Relaxed structures from a DFT study of interstitial O near the interface of amorphous Al2O3 on amorphous In3GaZn2O8

They can include metastable forms and reference structures, such as a clean host or a free molecule. Learned potentials proposed many of the starting structures, and made any amorphous part.

A periodic cell (Al52Ga10In30O159Zn20), relaxed in r2SCAN:
271
Lattice="11 0 0 0 11 0 0 0 26.1985" pbc="T T T"
O 0.311 10.022 0.217
In 8.27 3.469 0.342
O 7.54 9.406 0.26
O 5.461 7.106 0.571
In 2.555 3.598 0.655
Zn 3.622 0.217 0.8
Zn 7.02 0.184 0.863
O 5.864 3.113 1.028
O 9.287 5.103 1.025
Ga 5.707 5.219 1.034
In 3.401 7.356 1.133
In 9.41 9.048 1.093
O 1.26 7.671 1.157
O 3.826 5.115 1.417
In 0.138 5.907 1.449
Zn 0.036 2.302 1.598
O 9.156 2.18 1.681
O 3.257 9.559 1.77
O 3.288 1.915 1.947
Zn 1.32 9.705 1.955
O 1.03 3.863 2.285
O 5.844 0.065 2.425
O 9.423 7.436 2.413
O 0.842 0.716 2.594
O 8.826 10.481 2.56
In 5.338 2.083 2.749
O 6.521 5.578 2.725
Zn 8.455 5.669 2.683
O 3.921 7.16 3.182
Zn 4.099 5.103 3.42
Ga 10.29 0.023 3.543
Ga 2.327 1.461 3.501
Zn 8.863 2.687 3.505
O 0.56 6.429 3.62
O 0.218 9.373 3.631
In 4.252 9.366 3.605
O 7.153 1.931 3.914
O 9.425 4.456 4.017
Ga 10.184 7.665 4.115
In 7.237 10.656 4.148
O 4.715 3.453 4.179
O 6.141 8.863 4.199
O 3.498 0.264 4.315
In 0.627 4.342 4.328
Zn 2.294 7.037 4.322
O 10.027 1.472 4.597
In 6.405 6.824 4.565
O 2.638 5.205 4.826
O 1.768 2.509 4.911
O 8.527 7.082 5.018
O 2.924 8.631 5.238
Zn 1.169 9.436 5.37
In 6.303 2.834 5.609
O 8.848 10.137 5.55
O 6.832 4.95 5.676
O 10.839 8.041 5.895
O 6.331 0.46 5.976
Zn 4.293 0.474 6.056
In 8.946 4.957 6.061
In 3.117 3.853 6.23
O 0.101 4.796 6.316
O 5.146 6.89 6.27
In 9.158 1.02 6.471
Zn 1.18 1.533 6.548
O 4.507 2.349 6.618
O 8.12 2.92 6.742
In 8.874 8.375 6.838
O 1.178 10.605 6.855
Zn 0.377 6.524 7.079
In 3.881 8.214 7.139
Zn 5.854 5.442 7.32
O 10.613 1.948 7.528
O 4.292 10.264 7.611
O 9.354 6.392 7.656
O 2.116 2.792 7.76
O 1.776 7.72 7.881
O 7.159 8.711 7.971
In 6.426 10.733 7.997
O 4.158 4.695 8.087
Ga 0.928 9.434 8.22
O 8.354 0.525 8.377
In 4 2.526 8.716
In 7.779 2.754 8.848
O 10.171 9.127 8.784
O 5.948 1.691 8.915
O 6.822 4.804 8.922
In 0.376 3.003 9.107
O 4.37 8.002 9.245
Zn 8.633 5.579 9.263
O 9.442 3.832 9.708
Zn 2.272 7.488 9.83
O 1.811 9.633 9.841
In 6.562 8.145 9.905
In 3.951 10.09 9.864
O 3.261 1.057 10.007
In 4.816 5.202 10.062
In 9.27 0.066 10.168
O 6.075 10.187 10.176
Ga 10.152 8.04 10.342
O 10.859 1.329 10.389
O 1.828 3.734 10.401
O 8.499 7.187 10.41
O 0.521 6.892 10.626
Zn 1.501 0.425 10.67
O 4.629 3.243 10.723
Zn 5.959 1.624 10.918
O 7.957 1.663 10.872
O 3.202 6.307 11.073
O 6.01 6.496 11.167
O 9.847 9.51 11.511
Ga 2.999 2.753 11.576
In 9.228 2.953 11.863
In 1.425 5.307 11.856
O 3.729 9.547 12.001
Zn 7.87 6.397 12.154
O 2.1 1.294 12.327
In 4.483 7.49 12.307
O 10.831 4.025 12.444
O 7.955 4.541 12.601
O 5.302 1.245 12.681
O 6.24 8.588 12.685
Zn 5.511 10.361 12.79
O 2.898 4.084 12.856
O 10.008 1.411 13.292
Ga 9.918 8.98 13.296
O 8.7 7.58 13.499
Ga 0.826 1.464 13.603
In 2.45 9.511 13.639
O 0.623 8.404 13.715
O 0.916 5.682 14.037
O 3.385 7.574 14.006
Ga 5.889 2.074 14.19
O 5.674 3.921 14.234
Al 10.952 4.247 14.172
Al 7.517 4.238 14.284
Zn 3.837 4.501 14.378
O 7.699 2.436 14.459
In 7.139 8.551 14.578
O 1.289 10.974 14.582
O 0.923 2.9 14.742
O 6.358 10.503 14.666
O 9.399 9.944 14.814
Al 0.752 7.126 14.942
O 9.435 4.52 15.051
In 9.144 1.103 15.211
O 7.269 5.739 15.344
O 3.062 9.442 15.713
Al 3.634 7.694 15.848
O 5.243 1.617 15.919
O 4.038 5.82 15.89
Al 8.959 6.019 15.945
O 10.207 7.294 15.851
O 5.612 7.737 15.928
O 1.915 6.949 16.227
Al 6.147 0.115 16.285
O 3.003 3.575 16.271
Al 9.764 8.998 16.312
Al 1.81 10.569 16.274
Al 5.756 5.909 16.38
Al 1.219 2.685 16.509
O 8.075 8.501 16.626
O 10.377 2.103 16.691
Al 2.362 5.245 16.674
O 7.83 0.439 16.797
O 2.057 1.189 16.876
Al 4.535 2.919 16.941
O 0.634 4.374 17.009
O 0.271 9.775 16.955
O 5.725 4.237 17.211
Al 9.765 3.638 17.368
O 5.486 9.91 17.387
O 8.875 5.226 17.532
Al 6.518 8.337 17.479
O 8.027 2.945 17.817
O 3.846 7.829 17.85
O 6.597 6.476 17.956
Al 7.25 4.518 18.103
O 2.577 10.323 18.227
Al 7.918 1.29 18.344
Al 4.078 9.481 18.348
O 4.201 2.094 18.442
O 2.528 5.371 18.429
Al 2.53 1.199 18.717
Al 0.82 9.709 18.702
O 1.422 2.647 18.779
Al 2.674 7.041 18.905
Al 1.08 4.448 19.066
O 6.462 0.683 19.165
O 10.196 3.571 19.16
O 1.305 8.081 19.17
O 6.79 8.631 19.238
O 10.142 9.185 19.312
O 9.319 0.976 19.388
O 0.018 5.843 19.432
Al 10.889 1.929 19.548
O 0.781 0.287 19.596
Al 7.197 6.904 19.674
O 7.472 4.835 19.854
Al 9.416 5.117 19.931
Al 10.64 7.523 19.917
Al 5.067 1.648 19.958
O 8.903 6.892 20.031
O 4.509 9.486 20.146
Al 6.369 10.108 20.27
Al 9.506 10.464 20.302
O 3.345 0.996 20.406
O 3.408 6.894 20.499
O 5.918 2.937 20.934
O 1.797 4.407 20.866
O 5.935 6.523 20.875
O 7.972 10.258 21.06
Al 4.787 7.885 21.237
O 0.429 2.009 21.274
Al 6.11 4.747 21.278
O 5.573 0.484 21.401
Al 3.777 10.642 21.519
Al 0.978 0.322 21.601
O 9.814 4.679 21.603
Al 2.932 5.578 21.567
O 0.106 7.511 21.644
O 2.085 9.911 21.589
O 10.424 10.509 21.8
O 6.095 8.894 21.979
Al 1.401 3.177 22.079
O 4.392 4.705 22.078
Al 6.454 1.835 22.292
Al 1.677 8.228 22.37
Al 0.086 5.789 22.512
O 3.608 8.264 22.602
Al 7.523 9.6 22.621
O 8.152 2.282 22.686
O 7.174 4.863 22.82
O 1.869 6.36 22.76
O 2.859 2.621 22.915
Al 8.835 4.085 22.963
O 3.991 0.058 23.327
O 0.611 4.095 23.324
O 1.178 0.701 23.45
O 8.912 8.84 23.405
Al 10.337 9.903 23.418
O 7.041 0.043 23.617
Al 4.16 3.652 23.563
O 5.614 2.556 23.718
O 9.748 5.882 23.74
O 0.738 8.893 23.869
Al 2.814 1.199 24.061
O 4.936 6.325 24.084
Al 8.493 1.397 24.224
Al 4.011 7.892 24.233
Al 6.612 5.687 24.269
Al 5.401 10.678 24.314
Al 9.159 7.354 24.397
O 9.854 0.265 24.511
O 9.354 3.324 24.589
O 4.27 5.126 24.674
O 7.445 7.153 24.774
O 5.315 8.979 24.784
Al 0.09 3.776 24.957
Al 0.593 0.533 25.27
O 3.763 2.797 25.271
O 2.721 7.943 25.363
O 2.366 0.431 25.59
O 7.446 1.713 25.645
Al 5.593 2.33 25.579
Al 0.944 8.388 25.633
O 6.755 4.731 25.7
O 10.191 7.766 25.742
O 5.224 0.558 25.838
O 0.501 2.252 25.846
Al 6.48 8.18 25.864
O 1.032 4.866 25.983

A periodic cell (Al52Ga10In30O159Zn20), relaxed in r2SCAN:
271
Lattice="11 0 0 0 11 0 0 0 26.1985" pbc="T T T"
O 0.805 4.781 0.024
O 0.208 10.029 0.248
In 8.257 3.512 0.338
O 7.505 9.452 0.262
O 5.396 7.062 0.375
Zn 3.587 0.282 0.732
Zn 6.881 0.251 0.743
In 2.395 3.623 0.904
Ga 5.651 5.219 0.966
O 8.978 5.268 0.975
O 5.961 3.224 1.058
In 3.388 7.406 1.105
O 1.266 7.753 1.138
In 9.366 9.169 1.106
In 10.832 6.208 1.268
O 3.771 5.131 1.379
Zn 10.947 2.019 1.641
O 9.09 2.222 1.675
O 3.264 9.596 1.722
O 3.321 1.893 1.932
Zn 1.317 9.736 1.987
O 5.844 0.109 2.37
O 9.366 7.49 2.377
O 1.127 3.326 2.549
O 8.835 10.517 2.629
O 0.824 0.576 2.707
In 5.324 2.113 2.726
O 6.396 5.677 2.695
Zn 8.337 5.675 2.762
O 3.895 7.198 3.14
Zn 4.157 5.172 3.421
Ga 2.243 1.585 3.486
Zn 8.856 2.677 3.51
O 0.509 6.363 3.489
In 4.197 9.437 3.588
O 0.203 9.276 3.654
Ga 10.238 10.906 3.768
O 7.125 1.961 3.911
O 9.373 4.478 3.995
Ga 10.18 7.625 4.09
In 7.21 10.703 4.105
O 4.702 3.488 4.156
Zn 2.243 7.03 4.236
O 6.092 8.926 4.191
O 3.485 0.339 4.286
In 0.597 4.326 4.32
O 10.038 1.521 4.611
In 6.369 6.898 4.579
O 2.611 5.22 4.796
O 1.783 2.506 5.028
O 8.505 7.111 4.978
O 2.899 8.612 5.199
Zn 1.157 9.397 5.394
O 8.954 10.188 5.464
In 6.284 2.871 5.598
O 6.815 4.988 5.65
O 10.835 7.981 5.881
Zn 4.294 0.504 6.019
O 6.362 0.474 5.967
In 8.921 4.971 6.059
In 3.09 3.865 6.225
O 0.068 4.801 6.291
O 5.121 6.904 6.265
In 9.149 1.075 6.476
Zn 1.193 1.518 6.612
O 4.509 2.372 6.615
O 8.102 2.958 6.745
In 8.903 8.395 6.816
O 1.154 10.586 6.859
Zn 0.372 6.503 7.099
In 3.852 8.235 7.113
Zn 5.84 5.453 7.31
O 10.61 1.942 7.574
O 9.338 6.399 7.644
O 4.287 10.28 7.573
O 2.113 2.817 7.799
O 1.765 7.721 7.878
O 7.172 8.723 7.91
In 6.416 10.744 7.984
O 4.152 4.709 8.078
Ga 0.925 9.435 8.242
O 8.349 0.525 8.36
In 4 2.53 8.717
O 10.162 9.13 8.777
O 5.95 1.698 8.917
In 7.775 2.768 8.857
O 6.818 4.816 8.906
In 0.379 3.009 9.147
O 4.374 8.007 9.209
Zn 8.635 5.58 9.259
O 9.438 3.839 9.717
Zn 2.268 7.493 9.827
In 6.565 8.13 9.847
O 1.815 9.626 9.853
In 3.962 10.08 9.859
O 3.275 1.037 9.988
In 4.801 5.21 10.053
O 6.09 10.166 10.142
In 9.28 0.071 10.151
Ga 10.144 8.043 10.343
O 10.874 1.32 10.408
O 1.841 3.754 10.419
O 8.492 7.194 10.392
O 0.51 6.886 10.606
Zn 1.527 0.434 10.685
O 4.629 3.248 10.721
Zn 5.959 1.629 10.919
O 7.965 1.662 10.868
O 3.201 6.326 11.065
O 6.01 6.502 11.14
O 9.852 9.514 11.505
Ga 3.009 2.791 11.604
In 9.227 2.941 11.889
In 1.425 5.327 11.863
O 3.747 9.543 12.001
Zn 7.865 6.41 12.146
O 2.128 1.317 12.334
In 4.499 7.484 12.31
O 10.85 3.997 12.436
O 7.968 4.552 12.603
O 5.319 1.238 12.679
O 6.257 8.573 12.689
Zn 5.528 10.351 12.794
O 2.929 4.13 12.866
O 10.042 1.408 13.309
Ga 9.941 8.98 13.293
O 8.721 7.579 13.486
Ga 0.861 1.462 13.623
O 0.649 8.408 13.709
In 2.481 9.502 13.657
O 0.898 5.697 13.997
O 3.41 7.556 14.014
Ga 5.907 2.066 14.19
O 5.687 3.912 14.238
Al 10.973 4.239 14.161
Al 7.527 4.232 14.282
O 7.723 2.428 14.429
Zn 3.85 4.501 14.414
In 7.161 8.541 14.577
O 1.331 10.975 14.598
O 0.974 2.917 14.741
O 6.378 10.496 14.651
O 9.428 9.938 14.814
Al 0.777 7.122 14.934
O 9.468 4.501 15.06
In 9.167 1.1 15.218
O 7.294 5.721 15.348
O 3.087 9.424 15.722
O 10.231 7.283 15.839
O 5.265 1.608 15.919
O 4.067 5.811 15.925
Al 8.986 6.009 15.941
Al 3.655 7.676 15.866
O 5.639 7.713 15.931
O 1.937 6.928 16.213
Al 6.164 0.1 16.273
O 3.035 3.58 16.305
Al 9.789 8.983 16.307
Al 1.84 10.556 16.304
Al 5.787 5.891 16.396
Al 1.265 2.691 16.509
O 8.099 8.478 16.611
O 10.428 2.101 16.683
Al 2.404 5.258 16.736
O 7.851 0.416 16.777
O 2.082 1.188 16.885
Al 4.56 2.896 16.964
O 0.684 4.375 17.041
O 0.294 9.741 16.966
O 5.754 4.215 17.222
Al 9.798 3.633 17.349
O 5.506 9.888 17.356
O 8.91 5.217 17.523
Al 6.538 8.327 17.467
O 8.066 2.919 17.753
O 3.88 7.807 17.878
O 6.639 6.446 17.967
Al 7.3 4.488 18.085
O 2.575 10.295 18.196
Al 7.919 1.275 18.322
Al 4.1 9.479 18.34
O 4.212 2.064 18.454
O 2.569 5.39 18.497
Al 2.539 1.178 18.736
Al 0.859 9.664 18.718
O 1.449 2.642 18.811
Al 2.797 7.042 19.043
O 6.477 0.671 19.147
O 10.206 3.551 19.147
Al 1.105 4.439 19.074
O 1.377 8.051 19.249
O 6.847 8.626 19.208
O 10.175 9.136 19.317
O 9.32 0.941 19.355
O 0.036 5.819 19.442
Al 10.885 1.91 19.512
O 0.784 0.279 19.569
Al 7.228 6.931 19.662
O 7.556 4.702 19.843
Al 9.448 5.076 19.948
Al 10.673 7.487 19.94
Al 5.06 1.554 19.962
O 8.921 6.847 20.058
O 4.522 9.565 20.067
Al 6.318 10.029 20.264
Al 9.469 10.419 20.26
O 3.342 0.941 20.414
O 3.512 6.846 20.658
O 1.775 4.401 20.926
O 6.036 6.412 20.86
O 5.918 2.862 20.954
O 7.947 10.237 21.046
Al 6.244 4.656 21.204
O 0.367 2 21.256
O 5.598 0.408 21.392
Al 0.92 0.315 21.545
O 1.984 9.904 21.542
Al 3.734 10.489 21.491
O 9.894 4.652 21.628
Al 2.919 5.532 21.644
O 0.122 7.481 21.674
Al 4.924 7.542 21.719
O 10.368 10.496 21.768
O 6.133 8.824 21.967
Al 1.339 3.142 22.091
O 4.424 4.657 22.068
Al 6.594 1.675 22.209
Al 1.677 8.251 22.381
Al 0.122 5.784 22.547
O 8.226 2.288 22.648
O 3.558 8.484 22.607
Al 7.521 9.59 22.619
O 2.831 2.453 22.777
O 7.21 4.848 22.773
O 1.896 6.372 22.825
Al 8.865 4.12 22.976
Al 4.274 3.317 23.142
O 3.943 0.052 23.298
O 1.048 0.679 23.431
O 0.681 4.064 23.42
O 8.895 8.817 23.434
Al 10.311 9.907 23.387
O 5.085 6.735 23.536
O 7.065 0.077 23.572
O 5.652 2.333 23.596
O 9.759 5.865 23.748
O 0.704 8.911 23.881
Al 2.681 1.078 24.014
Al 6.47 5.8 24.085
Al 8.533 1.444 24.203
Al 4.069 8.038 24.216
Al 5.384 10.876 24.292
Al 9.155 7.326 24.421
O 9.793 0.228 24.515
O 9.359 3.325 24.597
O 7.457 7.09 24.837
O 5.32 9.174 24.848
O 4.09 3.581 24.986
Al 0.099 3.68 25.021
Al 0.506 0.473 25.273
O 3.008 2.601 25.315
O 2.739 7.949 25.328
O 6.385 4.589 25.382
O 2.277 0.225 25.531
Al 5.745 2.635 25.466
O 7.457 1.796 25.592
Al 0.97 8.454 25.627
O 5.16 0.843 25.779
O 10.206 7.718 25.784
Al 6.474 8.218 25.813
O 0.389 2.14 25.903

A periodic cell (Al52Ga10In30O159Zn20), relaxed in r2SCAN:
271
Lattice="11 0 0 0 11 0 0 0 26.1985" pbc="T T T"
O 0.279 10.05 0.237
O 7.516 9.465 0.275
In 8.34 3.419 0.437
O 5.458 7.144 0.387
In 2.565 3.75 0.654
Zn 6.849 0.2 0.786
Zn 3.542 0.343 0.753
O 6.001 3.321 1.069
O 9.286 5.086 1.123
Ga 5.765 5.367 1.118
In 3.436 7.471 1.081
O 1.293 7.729 1.124
In 9.379 9.092 1.091
O 3.871 5.235 1.409
In 0.106 6.017 1.439
Zn 0.098 2.412 1.658
O 3.269 9.672 1.731
O 9.235 2.142 1.76
O 3.319 2.036 1.911
Zn 1.332 9.713 1.955
O 1.078 3.976 2.289
O 5.847 0.15 2.445
O 9.476 7.476 2.415
O 0.899 0.784 2.58
O 8.863 10.472 2.62
In 5.39 2.182 2.724
Zn 8.489 5.723 2.775
O 6.553 5.774 2.77
O 3.922 7.279 3.134
Zn 4.116 5.209 3.43
Ga 10.345 0.085 3.508
Ga 2.375 1.554 3.489
Zn 8.918 2.716 3.57
O 0.592 6.512 3.625
O 0.271 9.434 3.646
In 4.271 9.467 3.578
O 7.183 1.996 3.921
O 4.767 3.55 4.14
O 9.467 4.492 4.062
Ga 10.216 7.745 4.134
O 6.147 8.947 4.21
In 7.271 10.72 4.161
O 3.519 0.349 4.309
In 0.674 4.442 4.334
Zn 2.323 7.133 4.309
O 10.077 1.479 4.629
In 6.451 6.928 4.632
O 2.687 5.302 4.845
O 1.794 2.597 4.897
O 8.57 7.142 5.026
O 2.962 8.713 5.241
Zn 1.203 9.505 5.396
In 6.316 2.9 5.612
O 8.829 10.163 5.611
O 6.875 5.014 5.698
O 10.869 8.106 5.915
O 6.344 0.52 5.982
Zn 4.317 0.535 6.057
In 8.988 4.97 6.107
In 3.106 3.943 6.274
O 0.162 4.856 6.33
O 5.162 6.936 6.296
In 9.181 1.039 6.498
Zn 1.179 1.604 6.524
O 4.509 2.424 6.594
O 8.133 2.948 6.747
In 8.902 8.413 6.881
O 1.167 10.673 6.882
Zn 0.409 6.583 7.09
In 3.9 8.271 7.152
Zn 5.875 5.48 7.338
O 10.617 2.047 7.503
O 4.307 10.319 7.615
O 9.381 6.417 7.674
O 2.13 2.822 7.767
O 1.806 7.772 7.886
O 7.175 8.733 8.013
In 6.445 10.755 7.996
O 4.17 4.733 8.095
Ga 0.941 9.478 8.235
O 8.374 0.55 8.398
In 4.013 2.535 8.71
O 10.186 9.14 8.795
O 5.96 1.71 8.902
In 7.793 2.769 8.86
O 6.838 4.814 8.925
In 0.384 3.015 9.13
Zn 8.645 5.592 9.276
O 4.386 8.048 9.262
O 9.447 3.844 9.727
Zn 2.29 7.508 9.839
O 1.818 9.651 9.858
In 3.96 10.116 9.882
O 3.261 1.078 10.012
In 6.575 8.181 9.961
In 4.828 5.197 10.074
In 9.264 0.065 10.197
O 6.086 10.234 10.195
O 10.86 1.325 10.378
O 1.842 3.737 10.41
O 8.512 7.195 10.423
Ga 10.168 8.041 10.351
O 0.538 6.892 10.621
Zn 1.502 0.431 10.691
O 4.642 3.239 10.718
Zn 5.965 1.608 10.917
O 7.96 1.663 10.887
O 3.212 6.306 11.065
O 6.028 6.482 11.169
O 9.857 9.505 11.524
Ga 3.014 2.746 11.582
In 9.236 2.933 11.889
In 1.435 5.302 11.866
O 3.736 9.528 12.009
Zn 7.885 6.37 12.156
O 2.107 1.294 12.337
In 4.498 7.469 12.31
O 10.849 3.989 12.453
O 7.974 4.524 12.629
O 6.265 8.581 12.642
O 5.292 1.235 12.678
Zn 5.512 10.349 12.78
O 2.921 4.083 12.855
O 10.027 1.386 13.312
Ga 9.926 8.956 13.306
O 8.703 7.556 13.499
Ga 0.847 1.435 13.631
O 0.629 8.372 13.717
In 2.462 9.465 13.651
O 0.905 5.662 14.015
O 3.403 7.524 14.006
Ga 5.879 2.039 14.2
O 5.667 3.885 14.243
Al 10.969 4.213 14.183
Al 7.502 4.193 14.296
O 7.698 2.394 14.449
Zn 3.824 4.461 14.409
In 7.133 8.516 14.566
O 6.341 10.46 14.645
O 1.312 10.935 14.588
O 0.956 2.879 14.757
O 9.399 9.911 14.822
Al 0.756 7.09 14.944
O 9.47 4.457 15.111
In 9.15 1.072 15.226
O 7.278 5.677 15.359
O 3.08 9.388 15.714
O 10.211 7.247 15.847
O 5.234 1.57 15.927
O 4.042 5.771 15.914
Al 3.639 7.636 15.859
O 5.621 7.669 15.919
Al 8.96 5.982 15.963
O 1.923 6.905 16.215
Al 6.135 0.061 16.269
O 3.009 3.544 16.311
Al 9.763 8.946 16.309
Al 1.829 10.517 16.287
Al 5.759 5.844 16.394
Al 1.249 2.655 16.53
O 8.076 8.428 16.608
O 10.409 2.06 16.701
Al 2.379 5.227 16.728
O 7.818 0.379 16.773
O 2.072 1.145 16.871
O 0.285 9.694 16.936
Al 4.526 2.854 16.977
O 0.658 4.35 17.032
O 5.719 4.172 17.228
Al 9.77 3.613 17.32
O 5.49 9.84 17.348
O 8.878 5.192 17.546
Al 6.517 8.278 17.468
O 8.035 2.886 17.736
O 3.868 7.752 17.881
O 6.6 6.402 17.968
Al 7.264 4.447 18.092
O 2.561 10.245 18.181
Al 7.871 1.245 18.314
Al 4.082 9.427 18.321
O 4.168 2.022 18.47
O 2.549 5.345 18.487
Al 2.506 1.13 18.719
Al 0.843 9.601 18.677
O 1.414 2.604 18.77
O 6.429 0.645 19.148
O 10.169 3.513 19.131
Al 1.089 4.402 19.066
Al 2.789 6.984 19.058
O 1.361 7.997 19.232
O 6.813 8.575 19.213
O 9.287 0.889 19.318
O 10.148 9.09 19.267
O 0.011 5.77 19.44
O 0.761 0.244 19.486
Al 10.836 1.873 19.452
Al 7.184 6.873 19.67
O 7.518 4.66 19.85
Al 9.411 5.035 19.932
Al 10.638 7.442 19.907
Al 5.012 1.519 19.983
O 8.886 6.808 20.03
O 4.497 9.514 20.049
Al 9.409 10.359 20.216
Al 6.287 9.988 20.276
O 3.274 0.89 20.433
O 3.501 6.751 20.672
O 1.785 4.333 20.906
O 5.986 6.34 20.876
O 5.86 2.843 20.966
O 7.905 10.231 21.028
O 0.345 1.937 21.215
Al 6.229 4.596 21.244
Al 0.881 0.239 21.372
O 5.543 0.38 21.402
O 1.93 9.842 21.478
Al 3.693 10.385 21.462
O 9.832 4.635 21.621
O 0.076 7.445 21.631
Al 2.899 5.463 21.702
Al 4.903 7.516 21.713
O 10.335 10.469 21.69
O 6.14 8.797 21.947
Al 1.266 3.111 22.059
Al 6.486 1.681 22.252
O 4.294 4.533 22.307
Al 1.617 8.197 22.354
Al 0.067 5.784 22.518
O 3.524 8.489 22.532
Al 7.531 9.596 22.624
O 8.11 2.329 22.702
O 7.187 4.875 22.788
O 1.846 6.357 22.81
O 2.625 2.35 22.95
Al 8.821 4.137 23.002
O 0.611 4.078 23.343
O 3.879 10.921 23.277
O 0.883 0.414 23.424
O 8.975 8.956 23.419
Al 10.429 10.072 23.392
Al 4.039 3.251 23.466
O 5.034 6.793 23.507
O 7.044 0.097 23.571
O 5.455 2.172 23.667
O 9.735 5.909 23.739
Al 2.523 0.815 23.852
O 0.687 8.831 23.852
Al 6.441 5.889 24.042
Al 8.443 1.456 24.233
Al 4.05 8.131 24.165
Al 5.351 10.969 24.275
Al 9.179 7.432 24.351
O 9.755 0.326 24.606
O 9.334 3.367 24.616
O 7.424 7.279 24.634
O 5.303 9.243 24.812
Al 0.063 3.831 24.977
O 5.855 4.495 25.103
O 3.828 3.196 25.252
O 2.756 8.043 25.32
Al 0.441 0.591 25.394
O 2.261 0.531 25.536
O 7.382 1.83 25.63
Al 5.58 2.574 25.57
Al 0.935 8.404 25.601
Al 6.477 8.295 25.74
O 7.091 5.052 25.795
O 10.171 7.763 25.773
O 5.145 0.772 25.874
O 0.434 2.319 25.888
O 1 4.949 25.978
